First-principles data

amorphous indium gallium zinc oxide with an atomic ratio of In:Ga:Zn = 2:3:1, 12 O atoms (those within 4 Å of the defect) at an O vacancy (charge +2; the missing O was bonded to 2 In and 2 Ga; nearest metals Ga at 2.4 Å, In at 2.5 Å, Ga at 2.6 Å, In at 2.9 Å and In at 3.6 Å) | DFT-r2SCAN (remark: not checked against measurements; a learned potential made the glass; without the cell's charged background, about 0.2 eV higher per unit of positive charge) | average O 1s XPS binding-energy shift (initial-state approximation, referenced to the same atoms without the defect): 0.39 eV
amorphous indium gallium zinc oxide with an atomic ratio of In:Ga:Zn = 1:1:2, 12 O atoms (those within 4 Å of the defect) at an O vacancy (charge 0; the missing O was bonded to 2 In and 2 Zn; nearest metals Zn at 1.6 Å, In at 1.9 Å, In at 2.4 Å, Zn at 2.6 Å and Ga at 3.3 Å) | DFT-r2SCAN (remark: not checked against measurements; a learned potential made the glass) | average O 1s XPS binding-energy shift (initial-state approximation, referenced to the same atoms without the defect): 0.02 eV
amorphous indium gallium zinc oxide with an atomic ratio of In:Ga:Zn = 3:1:2, 20 O atoms (those within 4 Å of the defect) at an O vacancy with one H 4.0 Å away (charge -1; as H on metal; the missing O was bonded to 2 In and 2 Zn; the metals nearest to the vacant site are In at 1.3 Å, In at 1.7 Å, In at 2.8 Å, Zn at 3.8 Å and Ga at 3.8 Å) | DFT-r2SCAN (remark: not checked against measurements; a learned potential made the glass; metals trap two of the electrons, and in HSE06 such forms are almost never as stable as charge +1; without the cell's charged background, about 0.2 eV higher per unit of positive charge) | average O 1s XPS binding-energy shift (initial-state approximation, referenced to the same atoms without the defect): -0.14 eV
amorphous In-Ga oxide (In:Ga = 1:1), 12 non-hydroxyl O atoms (those within 4 Å of the defect) at interstitial H (charge -1; as a hydroxyl; nearest metals Ga at 2.3 Å, Ga at 2.6 Å, In at 2.6 Å, Ga at 2.6 Å and In at 2.7 Å) | DFT-r2SCAN (remark: not checked against measurements; a learned potential made the glass; metals trap two of the electrons, and in HSE06 such forms are almost never as stable as charge +1; includes a lasting rearrangement of the glass; without the cell's charged background, about 0.2 eV higher per unit of positive charge) | average O 1s XPS binding-energy shift (initial-state approximation, referenced to the same atoms without the defect): 0.13 eV
amorphous indium gallium zinc oxide with an atomic ratio of In:Ga:Zn = 5:1:3, 12 non-hydroxyl O atoms (those within 4 Å of the defect) at interstitial H (charge +1; as a hydroxyl; nearest metals Ga at 2.5 Å, In at 2.6 Å, In at 2.6 Å, In at 2.9 Å and In at 3.1 Å) | DFT-r2SCAN (remark: not checked against measurements; a learned potential made the glass; without the cell's charged background, about 0.2 eV higher per unit of positive charge) | average O 1s XPS binding-energy shift (initial-state approximation, referenced to the same atoms without the defect): 0.15 eV